Compound	Symmetry	System	Method	Result
monoclinic La5 Nb2 O12	C2/m, #12	+0.75% strain applied along the [100] axis	DFT-r2SCAN	longest center-to-vertex distance in the La coordination polyhedron 2.565 Å; mean transverse strain ε_trans -0.238 %
orthorhombic Al2 Fe1 La3 O9	Cmmm, #65	+0.8% strain applied along the [010] axis	DFT-r2SCAN	longest center-to-vertex distance in the La coordination polyhedron 2.784 Å; mean transverse strain ε_trans -0.183 %
orthorhombic Fe1 Ge4 La2 Rh1	Amm2, #38	(010) plane strained biaxially by +1.5%	DFT-r2SCAN	longest center-to-vertex distance in the La coordination polyhedron 3.763 Å; (010) out-of-plane strain -1.143 %
orthorhombic Bi1 Co1 La4 Sb1	Amm2, #38	-1.5% strain applied along the [100] axis	DFT-r2SCAN	longest center-to-vertex distance in the La coordination polyhedron 2.973 Å; mean transverse strain ε_trans 0.323 %